First-principles data

amorphous InGaZnO_x (In/Ga/Zn molar ratio 2/1/1), 18 Ga atoms, pristine, quenched model 7 by r²SCAN with semicore states (remark: such values missed their lab check; a learned potential made the glass) -> average absolute nuclear quadrupole coupling constant C_Q of ⁷¹Ga across all sites 18.7 MHz, mean absolute ⁷¹Ga quadrupolar coupling constant C_Q over the 15 sites coordinated by 4 O atoms 19.2 MHz, mean absolute ⁷¹Ga quadrupolar coupling constant C_Q over the 3 sites coordinated by 5 O atoms 16.0 MHz
amorphous InGaZnO_x (In/Ga/Zn molar ratio 3/1/1), 14 Ga atoms, pristine, quenched model 1 by HSE06 on r²SCAN geometries (remark: such values missed their lab check; a learned potential made the glass) -> average absolute nuclear quadrupole coupling constant C_Q of ⁷¹Ga across all sites 17.7 MHz, mean absolute ⁷¹Ga quadrupolar coupling constant C_Q over the 6 sites coordinated by 4 O atoms 16.8 MHz, mean absolute ⁷¹Ga quadrupolar coupling constant C_Q over the 7 sites coordinated by 5 O atoms 17.1 MHz
melt-quenched amorphous InGaZnO4 (quench rate 3 K/ps), 24 Ga atoms, pristine, quenched model 5 by r2SCAN (remark: such values missed their lab check; a learned potential made the glass) -> average absolute nuclear quadrupole coupling constant C_Q of ⁷¹Ga across all sites 15.6 MHz, mean absolute ⁷¹Ga quadrupolar coupling constant C_Q over the 19 sites coordinated by 4 O atoms 16.3 MHz, mean absolute ⁷¹Ga quadrupolar coupling constant C_Q over the 4 sites coordinated by 5 O atoms 14.4 MHz
amorphous In-Ga-Zn oxide (In:Ga:Zn = 2:1:3), 12 Ga atoms, defect-free, quenched sample 2 by r²SCAN with semicore states (remark: such values missed their lab check; a learned potential made the glass) -> average absolute nuclear quadrupole coupling constant C_Q of ⁷¹Ga across all sites 15.0 MHz, mean absolute ⁷¹Ga quadrupolar coupling constant C_Q over the 9 sites coordinated by 4 O atoms 13.3 MHz, mean absolute ⁷¹Ga quadrupolar coupling constant C_Q over the 3 sites coordinated by 5 O atoms 20.2 MHz
amorphous InGaZnO_x (In/Ga/Zn molar ratio 3/1/2), 12 Ga atoms, pristine, quenched model 3 by LAK on r²SCAN geometries (remark: such values missed their lab check; a learned potential made the glass) -> average absolute nuclear quadrupole coupling constant C_Q of ⁷¹Ga across all sites 12.5 MHz, mean absolute ⁷¹Ga quadrupolar coupling constant C_Q over the 10 sites coordinated by 4 O atoms 12.6 MHz
amorphous InGaZnO_x (In/Ga/Zn molar ratio 1/1/4), 12 Ga atoms, pristine, quenched model 3 by LAK on r²SCAN geometries (remark: such values missed their lab check; a learned potential made the glass) -> average absolute nuclear quadrupole coupling constant C_Q of ⁷¹Ga across all sites 13.9 MHz, mean absolute ⁷¹Ga quadrupolar coupling constant C_Q over the 10 sites coordinated by 4 O atoms 12.8 MHz
non-crystalline In-Ga oxide of metal composition In:Ga = 2:1, 24 Ga atoms, pristine, quenched model 2 by r²SCAN with semicore states (remark: such values missed their lab check; a learned potential made the glass) -> average absolute nuclear quadrupole coupling constant C_Q of ⁷¹Ga across all sites 17.4 MHz, mean absolute ⁷¹Ga quadrupolar coupling constant C_Q over the 10 sites coordinated by 4 O atoms 19.9 MHz, mean absolute ⁷¹Ga quadrupolar coupling constant C_Q over the 10 sites coordinated by 5 O atoms 14.7 MHz, mean absolute ⁷¹Ga quadrupolar coupling constant C_Q over the 4 sites coordinated by 6 O atoms 18.0 MHz
amorphous In-Ga oxide (In:Ga = 3:1), 18 Ga atoms, defect-free, quenched sample 1 by HSE06 on r²SCAN geometries (remark: such values missed their lab check; a learned potential made the glass) -> average absolute nuclear quadrupole coupling constant C_Q of ⁷¹Ga across all sites 18.2 MHz, mean absolute ⁷¹Ga quadrupolar coupling constant C_Q over the 8 sites coordinated by 4 O atoms 21.3 MHz, mean absolute ⁷¹Ga quadrupolar coupling constant C_Q over the 10 sites coordinated by 5 O atoms 15.7 MHz
amorphous In-Ga-Zn oxide (In:Ga:Zn = 5:1:6), 6 Ga atoms, defect-free, quenched sample 3 by LAK on r²SCAN geometries (remark: such values missed their lab check; a learned potential made the glass) -> average absolute nuclear quadrupole coupling constant C_Q of ⁷¹Ga across all sites 17.7 MHz, mean absolute ⁷¹Ga quadrupolar coupling constant C_Q over the 5 sites coordinated by 4 O atoms 18.7 MHz
amorphous Ga-Zn oxide (Ga:Zn = 2:1), 48 Ga atoms, defect-free, quenched sample 1 by r2SCAN (remark: such values missed their lab check; a learned potential made the glass) -> average absolute nuclear quadrupole coupling constant C_Q of ⁷¹Ga across all sites 15.0 MHz, mean absolute ⁷¹Ga quadrupolar coupling constant C_Q over the 37 sites coordinated by 4 O atoms 15.3 MHz, mean absolute ⁷¹Ga quadrupolar coupling constant C_Q over the 11 sites coordinated by 5 O atoms 14.1 MHz